Formula & Symmetry & Case & Theory & Remark & Result \\
\hline
YScO4 & Cm, monoclinic & - & r2SCAN & - & square root of the a-axis mean-square displacement of O at 298 K 0.070 Å; rms vibrational amplitude of O in the b direction at 298 K 0.077 Å; rms displacement of O along c at 298 K 0.074 Å \\
tetragonal thallium indium telluride & - & electron transport & r2SCAN with spin–orbit coupling & The undoped crystal's own electrons and holes change the coefficient by 10 μV/K or more up to 10¹⁹ per cm³ at 900 K, and the second set's often at heavier doping and lower temperature too. Those values hang on the gap, and on giving electrons and holes the same relaxation time. r2SCAN usually makes a gap too narrow. HSE06 gives these bands a gap of 0.84 eV & S (300 K, doping 1e+18 cm⁻³) -421 μV/K; S (300 K, doping 1e+19 cm⁻³) -234 μV/K; S (300 K, doping 1e+20 cm⁻³) -105 μV/K; S (300 K, doping 1e+21 cm⁻³) -36 μV/K \\
lithium strontium tin sulfide (Li2SrSnS4) & I-42m, tetragonal & 600 K & r2SCAN & - & phonon thermal conductivity in the a direction inside one 100 nm grain 1.2 W m⁻¹ K⁻¹; lattice thermal conductivity along the b axis within a single 100 nm grain 1.2 W m⁻¹ K⁻¹; lattice thermal conductivity κL of an individual 100 nm crystallite along the c axis 0.87 W m⁻¹ K⁻¹ \\
palladium vanadium sulfide (Pd3V2S8) & P-3m1, trigonal & electron transport & HSE06 with spin–orbit coupling & - & S (600 K, doping 1e+18 cm⁻³) -646 μV/K; S (600 K, doping 1e+19 cm⁻³) -448 μV/K; S (600 K, doping 1e+20 cm⁻³) -255 μV/K; S (600 K, doping 1e+21 cm⁻³) -84 μV/K \\
Li2FeS2O8 & P2_1/c, monoclinic & - & r2SCAN+U & - & mean vibrational wavenumber of the Li sublattice 382 1/cm; mean vibrational wavenumber of the Fe sublattice 190 1/cm; mean vibrational wavenumber of the S sublattice 693 1/cm; mean vibrational wavenumber of the O sublattice 513 1/cm \\
lanthanum manganese gallium selenide (La3MnGaSe7) & P6_3, hexagonal & - & HSE06 & - & optical dielectric constant 7.42; refractive index 2.72; birefringence 0.028; R (below Eg) 0.214; electronic polarisability 50.0 Å³ per formula unit \\
triclinic CaSi2O5 & - & - & r2SCAN & - & highest polar longitudinal optical phonon frequency 1085 1/cm \\
Y2TeS2 & Immm, orthorhombic & - & r2SCAN+rVV10 & - & average on-site force constant of Y 129 N/m; average on-site force constant of Te 84 N/m; average on-site force constant of S 113 N/m \\